formula  case  theory  remark  result
amorphous HfO2 with 6.7 F per nm²  C atom (bonded to 3 H and Si; one of 3 alike) of intact adsorbed SiMe3Cl, coverage 0.84 per nm²  r2SCAN+rVV10  one small patch, and a learned potential made the glass; the surface is metastable, as it has a lower form  length of the C–H bond 1.09 Å; length of the C–Si bond 1.85 Å; vertical offset Δz from the highest non-H atom of the pre-adsorption surface 1.9 Å
bare (110)-oriented molybdenum surface  C atom (in C4H12N2Ti; bonded to 3 H and N; C-N 1.46 Å; one of 3 alike) of the adsorbed product of the step Ti(NMe2)3* → Ti(NMe2)2* + NMe2* (earlier: Ti(NMe2)4 dissociates at its bond to NMe2), coverage 0.89 per nm²  r2SCAN+rVV10  the product may have lower forms  length of the C–H bond 1.10 Å; vertical offset Δz from the highest non-H atom of the pre-adsorption surface 2.9 Å
pristine AlN(10-10)  C atom (bonded to H and 2 C; C-C 1.39 to 1.40 Å) of adsorbed HfCp(NMe2)3 (with a ligand detached from its metal), coverage 0.59 per nm²  r2SCAN+rVV10  partly dissociated, with a bond stretched by over 18%; at best metastable, as a reacted form is lower  length of the C–H bond 1.08 Å; vertical offset Δz from the highest non-H atom of the pre-adsorption surface 3.5 Å
silanol-terminated SiO2 (α-cristobalite, (101) face) with 4.9 single ≡Si–OH sites per nm²  C atom (in C4H10GaO3; bonded to 3 H and C; one of 2 alike) of the adsorbed product of the step O-GaEt2* + O3 → O-GaEt(OOOEt)* (earlier: GaEt3 binds at O-H and loses Et as C2H6), coverage 0.61 per nm²  r2SCAN+rVV10  the product may have lower forms  length of the C–H bond 1.09 Å; carbon–carbon bond length 1.51 Å; vertical offset Δz from the highest non-H atom of the pre-adsorption surface 1.8 Å
β-Si3N4(0001) with 6.0 F and 6.0 NH per nm²  C atom (in C6H18N3Zr; bonded to 3 H and N; one of 6 alike) of reacted Zr(NMe2)4 (split into C6H18FN3Zr (with F from the slab, with no bond to the surface) and C2H6N (on Si)), coverage 0.67 per nm²  r2SCAN+rVV10  other products may be lower  length of the C–H bond 1.10 Å; length of the C–N bond 1.45 Å; vertical offset Δz from the highest non-H atom of the pre-adsorption surface 2.7 Å
bare (111)-oriented platinum surface  C atom (in CH3; bonded to 3 H, and to Pt of the surface) of the adsorbed product of the step OMe* → O* + CH3* (earlier: OMe is adsorbed alone), coverage 0.94 per nm²  r2SCAN+rVV10  the program warned about the relaxation's electronic state; the product may have lower forms  length of the C–H bond 1.09 Å; distance from adsorbate C to the bonded surface Pt atom 2.06 Å; vertical offset Δz from the highest non-H atom of the pre-adsorption surface 2.4 Å
hydroxylated (001) surface of anatase TiO2 with 4.7 terminal OH groups per nm²  C atom (bonded to 2 H and 2 C; one of 2 alike) of intact adsorbed trimethyl(pyrrolidino)silane, coverage 0.78 per nm²  r2SCAN+rVV10  the real surface's full reconstruction is left out; at best metastable, as a reacted form is lower  length of the C–H bond 1.09 Å; shortest C–C bond 1.52 Å; max. C-C bond distance 1.53 Å; vertical offset Δz from the highest non-H atom of the pre-adsorption surface 2.2 Å
non-crystalline Al2O3 carrying 7.2 fluorine atoms per nm² of surface  C atom (bonded to 3 H and C; one of 2 alike) of intact adsorbed AlMe2(OiPr), coverage 0.90 per nm²  r2SCAN+rVV10  one small patch, and a learned potential made the glass; the surface is metastable, as it has a lower form; a bond of the surface opens  length of the C–H bond 1.09 Å; carbon–carbon bond length 1.51 Å; vertical offset Δz from the highest non-H atom of the pre-adsorption surface 1.3 Å
p(2×2)-O/Ir(111) (0.25 ML, fcc hollow)  C atom (in C7H9Ru; bonded to H, 2 C and Ru; one of 4 alike) of the adsorbed product of the step Ru(EtCp)2 → Ru(EtCp)* + EtCp*, coverage 0.98 per nm²  r2SCAN+rVV10  the product may have lower forms  length of the C–H bond 1.08 Å; carbon–carbon bond length 1.43 Å; length of the C–Ru bond 2.20 Å; vertical offset Δz from the highest non-H atom of the pre-adsorption surface 2.5 Å
bare 4H-SiC(11-20)  surface C atom (bonded to H and 3 Si; level with the adsorbate-free surface's top heavy atom) beside reacted H2S (split into SH (on Si) and H (on C)), coverage 0.93 per nm²  r2SCAN+rVV10  other products may be lower  length of the C–H bond 1.10 Å; shortest C-Si bond distance 1.83 Å; maximum bond distance r_max(C–Si) 1.91 Å
bare Si(100), with buckled dimers (p(2×2))  C atom (in C5H5; bonded to H and 2 C, and to Si of the surface; one of 2 alike) of the adsorbed product of the step MgCp2 → Mg(C5H5)* + C5H5*, coverage 0.85 per nm²  r2SCAN+rVV10  the product may have lower forms  length of the C–H bond 1.09 Å; shortest C–C bond 1.42 Å; max. C-C bond distance 1.47 Å; distance from adsorbate C to the bonded surface Si atom 2.15 Å; vertical offset Δz from the highest non-H atom of the pre-adsorption surface 1.5 Å
hydroxylated monoclinic ZrO2(-111), with 4.5 bridging OH per nm²  C atom (bonded to H and 2 C; one of 4 alike) of intact adsorbed MgCp2, coverage 0.75 per nm²  r2SCAN+rVV10  partly dissociated, with a bond stretched by over 18%; a bond of the surface opens  length of the C–H bond 1.08 Å; shortest C–C bond 1.39 Å; max. C-C bond distance 1.43 Å; vertical offset Δz from the highest non-H atom of the pre-adsorption surface 1.6 Å